Calculated properties

Task: estimate the r²SCAN on an unrelaxed geometry taken from a crystal result for gaseous Ni(tBu-dad)2 (from the crystal with space group P21/c).
Answer: energy of the S = 1 state relative to the S = 0 state 53 kJ/mol

Q: What does HSE06 on r²SCAN geometries give for an O atom (bonded to 1 In, 2 Ga and 1 Zn at 1.84 to 2.40 Å) in amorphous multicomponent oxide with In, Ga and Zn cations in a mole ratio of 1:3:6 (defect-free, melt-quenched sample 8) (remark: such values missed their lab check; a learned potential made the glass; the sign means little, as η is near 1)?
A: The ¹⁷O quadrupole coupling C_Q (eQV_zz/h) is -4.22 MHz.

Task: estimate the r²SCAN molecular dynamics result for the recoil ejection of F from the surface of initially clean Mo(110) with 7.2 F atoms added per nm² (topmost F, bonded to 3 Mo atoms of the slab, initial velocity along the outward normal, 0.84 nm² supercell, T = 0 K) (remark: not checked against measurements).
Answer: estimated final outward KE of ejected F following a recoil of 7.853 eV 2.35 eV

Task: estimate the LAK on r²SCAN geometries result for a Zn atom (bonded to 4 O; 3.44 Å from the defect) at interstitial H (charge -1; as H on metal; nearest metals Zn at 1.6 Å, Zn at 1.8 Å, Zn at 2.5 Å, In at 2.9 Å and Zn at 3.3 Å) in non-crystalline In-Zn oxide of metal composition In:Zn = 1:2 (remark: such values missed their lab check; a learned potential made the glass; usually not the lowest form at this charge).
Answer: C_Q(⁶⁷Zn) 20.6 MHz